First-principles data

Compound & Symmetry & System & Theory & Remark & Result \\
\hline
RhLaP & P6$_3$/mmc & - & DFT-PBEsol & - & bulk modulus 126 GPa \\
AlPd$_2$Sr & P6$_3$/mmc & - & PET-OMAD-S (machine-learned potential) & - & ΔH$_f$ -0.73 eV per atom \\
vanadium sesquioxide & C2/m & - & DFT-r2SCAN & - & shortest nearest-neighbor distance 1.767 angstrom \\
Pd$_2$Sr$_2$Ba & Cmc2$_1$ & - & vdW-DF-C09 & - & DOS within ~0.2 eV of E$_F$ 0.462 states/eV per atom \\
Hf$_5$Sc$_3$N$_8$ & R-3m & neutral Sc vacancy, pure-element reservoirs, 32-atom supercell & r2SCAN+SOC & doubtful: it includes the strain energy of another functional's geometry & formation energy 3.24 eV \\
NaAg5As2S8 & Pm & - & DFT-PBEsol & - & cell volume per atom 22.4 Å3/atom \\
InPdTiMg & P4mm & neutral Mg vacancy, pure-element reservoirs, 32-atom supercell & DFT-r2SCAN & - & formation energy 1.26 eV \\
Ga7NP2As4 & P1 & neutral Ga vacancy (site 3 of 7), 28-atom cell & DFT-HSE06 & doubtful: the cells may differ in a second way, such as a distortion that only some of them made, so their differences needn't come from the stated change & calculated largest energy gap near the Fermi level 0.621 eV \\